TaFeRu2 (No. 123); PET-OMat-S (machine-learned potential); highest Gamma-point phonon wavenumber of the calculated cell: 238.8 cm^-1
Ca4ClF7 (No. 6); PBEsol; highest Gamma-point phonon wavenumber of the calculated cell: 414.8 cm^-1